Ca2PdCu (P21/m) was studied in r2SCAN (remark: metallic, and in good metals electrons carry most of the heat), where its electronic heat conductivity λe at 300 K by the Wiedemann–Franz–Lorenz law equals 81 W m-1 K-1, its Pugh's ductility index (B/G) equals 2.04, its speed of sound (longitudinal) equals 4.16 km/s, its transverse speed of sound equals 2.27 km/s, its average sound speed v_avg equals 2.53 km/s, its Debye temperature (ΘD) equals 263 K and its minimum lattice thermal conductivity κ_min equals 0.59 W m-1 K-1.